Calculations on HfZrIr3W (R3m) with r²SCAN yield a DOS within ~0.4 eV of E_F of 0.716 states/eV per atom, an isotropic shear modulus μ (Hill approximation) of 118.7 GPa, a polycrystalline Young's modulus (Hill) of 308.7 GPa, a Poisson's ratio (Hill) of 0.300, a polycrystalline P-wave velocity of 4.985 km/s and a polycrystalline transverse sound velocity of 2.664 km/s.
Calculations on rhombohedral lanthanum yttriate(10-11) surface (R-3) (slab thickness = 9.8 Å) with SG4 yield an E_vac − E_CBM of 1.01 eV.
Calculations on Sb substituting for Mo in WMoS2Te2 (P21/m) (1 in 4) with vdW-DF3-opt2 yield a DOS within ~0.4 eV of E_F of 0.396 states/eV per atom.
Calculations on a S-on-F substitution (S_F) in a sheet of uranium difluoride dioxide (1/14 substitution) with HSE (remark: doubtful: it includes the strain energy of another functional's geometry) yield an energy of substitution of 5.88 eV.
Calculations on a neutral native Se interstitial (Se_i) in triclinic In7GaSe4S4 (P1) (32-atom supercell, referenced to the pure elements) with PET-OMat-S+D3(BJ) (machine-learned potential) yield an E_f of 1.25 eV.
Calculations on monoclinic PbSnS2 (C2/m) with r²SCAN yield a lattice parameter a of 7.219 Å, a lattice constant b of 4.167 Å and a length of lattice vector c of 27.34 Å.
With MS2, we obtain for a Br-on-Ge substitution (Br_Ge) in pyrite-type GeN2 (1/8 substitution) (remark: doubtful: it includes the strain energy of another functional's geometry) an energy of substitution of 8.71 eV.
Calculations on the neutral Au vacancy (V_Au) (10-fold site) in orthorhombic Au8CuSn2 (Immm) (33-atom host supercell) with rev-vdW-DF2 yield a DOS within ~0.4 eV of E_F of 0.332 states/eV per atom.
Calculations on orthorhombic Mn3Fe4 (Fmm2) with WC yield a DOS within ~0.4 eV of E_F of 1.258 states/eV per atom, a spin polarization near the Fermi level of 43.68 % and a maximum site-projected spin moment of 2.241 μ_B.
Calculations on a Zn-on-Ga substitution (Zn_Ga) (10-fold site) in cubic YRuGa3 (Pm-3m) (1/18 substitution) with HISS yield a DOS within ~0.4 eV of E_F of 0.322 states/eV per atom.
With r²SCAN, we obtain for a B-on-C substitution (B_C) in orthorhombic SnSi3CGe3 (Pmm2) (1/4 substitution) a lattice parameter a of 3.721 Å, a lattice constant b of 7.724 Å, a length of lattice vector c of 5.436 Å, a mean dopant–neighbour distance over the 4 closest atoms of 2.105 Å and a volumetric strain based on volume per atom of 0.756 %.
With r2SCAN+rVV10, we obtain for Sb substituting for Zn in BaZnSe2 (P42/m) (1 in 8) a total magnetic moment per cell of 1 μ_B and a maximum site-projected spin moment of 0.205 μ_B.
With GGA-PBEsol, we obtain for CaAuAl2 (Cmcm) a frequency of the lowest Γ-point optical mode (negative values denote imaginary frequencies) of 80.53 cm^-1.
Calculations on tetragonal Nb2Co2In(101) surface (P4/mbm) (slab thickness = 4.2 Å) with GGA-PBEsol yield a surface energy of 2.29 J m⁻².
Calculations on a Cu-on-Pd substitution (Cu_Pd) (site 1 of 3) in monoclinic Ca6Pd5 (C2/m) (1/15 substitution) with r²SCAN yield an energy of substitution of 1.39 eV.
With r²SCAN, we obtain for the neutral Ti vacancy (V_Ti) in cubic Ti6Rh7Al16 (Fm-3m) (29-atom supercell, referenced to the pure elements) an E_f of 2.81 eV.
With HSE, we obtain for a thin (001)-oriented layer of Au3Ga2Al (t_film ≈ 10 Å, surface ∥ parent {001}_tet) an E_vac − E_F of 4.02 eV.
With r²SCAN, we obtain for the neutral Pb vacancy (V_Pb) in orthorhombic PbSn2Te3 (Immm) (30-atom host supercell) an average outward displacement of the defect's nearest neighbors of -0.029 Å and a largest displacement of a host atom of 0.219 Å.
With GGA-PBEsol, we obtain for tetragonal CaMgAg5(100) surface (I-4m2) (slab thickness = 3.5 Å) (remark: doubtful) a DOS within ~0.2 eV of E_F of 0.359 states/eV per atom.
With HSE, we obtain for the (110) surface of Ag2Cu3Al8 (Cmmm) (6.8 Å film) an E_vac − E_F of 4.43 eV.
With PET-OMat-S (machine-learned potential), we obtain for tetragonal Rb2NiCl5 (I4mm) an isotropic shear modulus μ (Hill approximation) of 5.80 GPa, a polycrystalline Young's modulus (Hill) of 14.81 GPa, a C11 of 18.05 GPa, a C12 of 7.13 GPa, a C13 of 8.37 GPa and a C33 of 15.61 GPa.
With GGA-PBEsol, we obtain for trigonal CsLiTeCl6(11-20) surface (P312) (slab thickness = 6.6 Å) an ionisation energy of 6.46 eV.
Calculations on tetragonal ordered Ga0.2Al0.8N (I-4) with LAK (remark: doubtful: it includes the strain energy of another functional's geometry) yield a formation energy from the elements of -1.41 eV per atom.
With DFT-LDA, we obtain for tetragonal Nb5Co (P4/mmm) a DOS within ~0.4 eV of E_F of 1.131 states/eV per atom.